DFT results

| compound | symmetry | case | method | result |
|---|---|---|---|---|
| (11-20) Al2NP surface | R3m | 5.2-Å-thick slab | GGA-PBE | conduction band minimum below the vacuum level 4.36 eV |
| (100) ordered PtGe0.5Si0.5 surface | Pmn21 | 7.2-Å-thick slab | DFT-LDA | DOS within ~0.2 eV of EF 0.393 states/eV per atom |